First-principles data

Dicarbonyl(methylcyclopentadienyl)(nitrosyl)molybdenum adsorbed on a full inhibitor layer of (dimethylamino)trimethylsilane (bound by SiMe3(NMe2) + H* → SiC3H9* + C2H7N; 2.8 per nm²) on amorphous SiO2 with 4.1 OH/nm² (1.45 nm² surface unit cell) was studied in transition-state theory on ωB97M-V//r2SCAN+rVV10 (remark: not checked against measurements; one patch of a glass that a learned potential made; the slab has a lower form; with estimated vibrations), where its log10 of the first-order rate constant for molecular desorption in s⁻¹ at 150 °C equals 11.2 and its log10 of the first-order rate constant for molecular desorption in s⁻¹ at 250 °C equals 12.5.
Within transition-state theory on r2SCAN+rVV10, (ethylcyclopentadienyl)(pyrrolyl)ruthenium adsorbed on a full inhibitor layer of acetic acid (bound by AcOH → C2H3O2* + ½ H2; 5.6 per nm²) on bare TiN(100) (1.78 nm² cell) (remark: not checked against measurements; its electronic state is in doubt; with estimated vibrations) is found to have a log10 of the first-order rate constant for molecular desorption in s⁻¹ at 150 °C of 12.1.
Within transition-state theory on optB88-vdW//r2SCAN+rVV10, TiI4 adsorbed on a full inhibitor layer of aniline (bound by aniline → C6H6N* + ½ H2; 5.4 per nm²), less one molecule per cell, on bare Cu(111) (1.48 nm² cell) (remark: not checked against measurements; with estimated vibrations) is found to have a log10 of the first-order rate constant for molecular desorption in s⁻¹ at 250 °C of 12.5.
HfCl4 adsorbed on a full inhibitor layer of butanethiol (bound by BuSH + OH* → C4H9S* + H2O; 5.7 per nm²), less one molecule per cell, on wurtzite CoO(0001) with 5.7 bridging OH per nm² (a model of cobalt's native oxide) (1.40 nm² cell) was studied in transition-state theory on optB88-vdW//r2SCAN+rVV10 (remark: not checked against measurements; this method nearly closes the oxide's gap; with estimated vibrations), where its log10 of the first-order rate constant for molecular desorption in s⁻¹ at 150 °C equals 7.9, its log10 of the first-order rate constant for molecular desorption in s⁻¹ at 250 °C equals 9.9 and its log10 of the first-order rate constant for molecular desorption in s⁻¹ at 350 °C equals 11.1.
Trichloro(cyclopentadienyl)hafnium adsorbed on a full inhibitor layer of acetylacetone (enol) (bound by Hacac + OH* → C5H7O2* + H2O; 3.3 per nm²) on amorphous HfO2 with 6.7 OH per nm² (1.19 nm² cell) was studied in transition-state theory on ωB97M-V//r2SCAN+rVV10 (remark: not checked against measurements; one patch of a glass that a learned potential made; with estimated vibrations), where its log10 of the first-order rate constant for molecular desorption in s⁻¹ at 150 °C equals 10.9 and its log10 of the first-order rate constant for molecular desorption in s⁻¹ at 250 °C equals 12.3.
Tetrakis(dimethylamido)hafnium adsorbed on (0001)-oriented β-Si3N4 surface functionalized with chlorine at 6.0 atoms/nm² and NH at 6.0 groups/nm² (1.50 nm² surface unit cell) was studied in transition-state theory on ωB97M-V//r2SCAN+rVV10 (remark: not checked against measurements), where its log10 of the first-order rate constant for molecular desorption in s⁻¹ at 150 °C equals 12.1.
Within transition-state theory on optB88-vdW//r2SCAN+rVV10, methoxo(methyl)bis(methylcyclopentadienyl)hafnium adsorbed on 4H-SiC(0001), with one H on each top Si atom (0.98 nm² cell) (remark: not checked against measurements; on the hexagonally stacked one of this polytype's two terraces) is found to have a log10 of the first-order rate constant for molecular desorption in s⁻¹ at 150 °C of 9.0, a log10 of the first-order rate constant for molecular desorption in s⁻¹ at 250 °C of 10.8, a log10 of the first-order rate constant for molecular desorption in s⁻¹ at 350 °C of 11.9 and a log10 of the first-order rate constant for molecular desorption in s⁻¹ at 450 °C of 12.7.
Tricarbonyl(trimethylenemethane)ruthenium adsorbed on a full inhibitor layer of butanal (bound by butanal → C4H7O* + ½ H2; 6.1 per nm²) on clean Co(0001) surface (1.47 nm² surface unit cell) was studied in transition-state theory on optB88-vdW//r2SCAN+rVV10 (remark: not checked against measurements; with estimated vibrations), where its log10 of the first-order rate constant for molecular desorption in s⁻¹ at 150 °C equals 12.9.
Tricarbonyl(trimethylenemethane)ruthenium adsorbed on a full inhibitor layer of diethyl disulfide (bound by Et2S2 → 2 C2H5S*; 2.5 per nm²) on clean Ru(0001) surface (1.57 nm² surface unit cell) was studied in transition-state theory on optB88-vdW//r2SCAN+rVV10 (remark: not checked against measurements; with estimated vibrations), where its log10 of the first-order rate constant for molecular desorption in s⁻¹ at 150 °C equals 12.8.
Within transition-state theory on optB88-vdW//r2SCAN+rVV10, tris(dimethylamino)silane adsorbed on a full inhibitor layer of butanethiol (bound by BuSH → C4H9S* + ½ H2; 6.1 per nm²), less one molecule per cell, on clean W(110) surface (1.48 nm² surface unit cell) (remark: not checked against measurements; the reference layer relaxed to a lower form; with estimated vibrations) is found to have a log10 of the first-order rate constant for molecular desorption in s⁻¹ at 150 °C of 10.6, a log10 of the first-order rate constant for molecular desorption in s⁻¹ at 250 °C of 12.1 and a log10 of the first-order rate constant for molecular desorption in s⁻¹ at 350 °C of 13.1.
Tetraisopropoxohafnium adsorbed on Si(100)-(2×1), with one H on each dimer atom (2.36 nm² cell) was studied in transition-state theory on HSE06-D3(BJ)//r2SCAN+rVV10 (remark: not checked against measurements), where its log10 of the first-order rate constant for molecular desorption in s⁻¹ at 150 °C equals 9.3, its log10 of the first-order rate constant for molecular desorption in s⁻¹ at 250 °C equals 11.3 and its log10 of the first-order rate constant for molecular desorption in s⁻¹ at 350 °C equals 12.6.
Within transition-state theory on optB88-vdW//r2SCAN+rVV10, an inhibitor layer of 1-hexene (bound by BuCHCH2 → BuCHCH2*) on clean Mo(110) surface (inhibitor coverage 0.7 nm⁻² (molecules), 1.54 nm² cell) (remark: r2SCAN+rVV10 missed its lab check on layers' densities and losses; another form of the layer is likelier) is found to have a log10 of the first-order rate constant for molecular desorption in s⁻¹ at 150 °C of -5.6, a log10 of the first-order rate constant for molecular desorption in s⁻¹ at 250 °C of -0.9, a log10 of the first-order rate constant for molecular desorption in s⁻¹ at 350 °C of 2.3 and a log10 of the first-order rate constant for molecular desorption in s⁻¹ at 450 °C of 4.6.